Simulation summary

P2S3 (space group P-1) / rVV10 / directionally averaged hole effective mass (harmonic mean): 1.109 m_e / maximum phonon frequency at Γ (simulation cell): 461.4 cm⁻¹ / arithmetic mean of the Voigt and Reuss shear moduli: 7.06 GPa / Young's modulus (Voigt–Reuss–Hill average): 18.94 GPa / ν (Hill average): 0.341
Fr2AgBiBr3Cl3 (space group Fmm2) / r²SCAN / directionally averaged hole effective mass (harmonic mean): 0.401 m_e / maximum phonon frequency at Γ (simulation cell): 235.7 cm⁻¹
Cs2ZrCl6 (space group P-3m1) / MS1 (remark: doubtful) / directionally averaged hole effective mass (harmonic mean): 3.541 m_e
ScNaSSe (space group R3m) / GAM (remark: doubtful) / directionally averaged hole effective mass (harmonic mean): 0.504 m_e
CdThF6 (space group Fm-3m) / r²SCAN / directionally averaged hole effective mass (harmonic mean): 1.032 m_e
MgZrIrIn (space group F-43m) / WC / directionally averaged hole effective mass (harmonic mean): 0.584 m_e
ordered Mg0.25Cd0.5Zn0.25Te (space group Pmm2) / r²SCAN / directionally averaged hole effective mass (harmonic mean): 0.286 m_e
Cs2KLa3Te3Se3 (space group P1) / r²SCAN / directionally averaged hole effective mass (harmonic mean): 0.709 m_e / maximum phonon frequency at Γ (simulation cell): 155.0 cm⁻¹ / energy of mixing ΔE_mix (reference states: Cs2KLa3Te6 and Cs2KLa3Se6, both in space group C2/m): 7.160 meV per atom
AgAlTe2O8 (space group C2/m) / LDA / directionally averaged hole effective mass (harmonic mean): 2.603 m_e
Mg2Pb3S3Se2 (space group R-3m) / GGA-PBEsol / directionally averaged hole effective mass (harmonic mean): 0.231 m_e / arithmetic mean of the Voigt and Reuss shear moduli: 31.55 GPa / Young's modulus (Voigt–Reuss–Hill average): 81.01 GPa / C11: 96.73 GPa / C12: 40.25 GPa
ScBSe3 (space group R-3c) / LDA / directionally averaged hole effective mass (harmonic mean): 0.369 m_e
ordered AgHgPSe3.5S0.5 (space group P1) / rMS-RPBEl / directionally averaged hole effective mass (harmonic mean): 0.685 m_e
PbSnSSe (space group P2_1/m) / r²SCAN (remark: doubtful) / directionally averaged hole effective mass (harmonic mean): 0.151 m_e
Mg7S3Te4 (space group Imm2) / BLYP / directionally averaged hole effective mass (harmonic mean): 0.511 m_e
SrAg2S2 (space group P-3m1) / LDA / directionally averaged hole effective mass (harmonic mean): 0.291 m_e
Ga2AlPAs2 (space group I-4m2) / LDA / directionally averaged hole effective mass (harmonic mean): 0.172 m_e / arithmetic mean of the Voigt and Reuss shear moduli: 45.74 GPa / Young's modulus (Voigt–Reuss–Hill average): 115.5 GPa / C11: 151.1 GPa / C12: 32.20 GPa